{"formula": "HCHO(ads) → CH2(ads) + O(ads) on Me-amd-precovered (3.1 nm⁻²) Ru(0001)", "case": "1.59 nm² cell, Me-amd: N,N'-dimethylacetamidinate", "xc": "harmonic transition-state theory on r²SCAN+rVV10//rev-vdW-DF2", "remark": "the same calculation in rev-vdW-DF2 missed its lab check on clean surfaces' barriers; any barrier to entering the layer is left out", "log10(sr) at 300 °C, with sr the reactive sticking coefficient without blocking by the layer": -0.3}